{"formula": "Ti8C3N2", "sg": "No. 12", "case": "neutral carbon on the nitrogen site, 26-atom cell, from the pure elements", "xc": "DFT-PBEsol", "formation energy [eV]": 2.18}
{"formula": "YTi2Rh3(110) slab", "sg": "No. 123", "case": "8.7 Å film", "xc": "DFT-PBEsol", "density of states within about 0.2 eV of the Fermi level [states/eV per atom]": 0.798}
{"formula": "Ti5Ru4Al", "sg": "No. 123", "xc": "DFT-HSE06", "density of states within about 0.2 eV of the Fermi level [states/eV per atom]": 0.410}
{"formula": "Ti2SiSb3", "sg": "P-4m2", "case": "Bi substituting for Sb (9-fold site), 1 in 12", "xc": "DFT-PBEsol", "substitution energy [eV]": 0.48}
{"formula": "YbPt2B", "sg": "P6222", "xc": "HISS", "density of states within about 0.4 eV of the Fermi level [states/eV per atom]": 0.403}
{"formula": "Hf2RhAl3", "sg": "No. 166", "case": "nickel replacing rhodium, 1 in 4", "xc": "DFT-PBEsol", "substitution energy [eV]": 0.81}
{"formula": "Sc5SbSe4(010) slab", "sg": "No. 71", "case": "9.7 Å film", "xc": "MACE-MPA-0 (machine-learned potential)", "surface energy [J/m2]": 0.75}
{"formula": "Nb8CuRh7", "sg": "No. 139", "case": "middle pair", "xc": "DFT-HSE06", "remark": "doubtful: it includes the strain energy of another functional's geometry", "interaction energy of the pair (negative for attraction) [eV]": 0.065}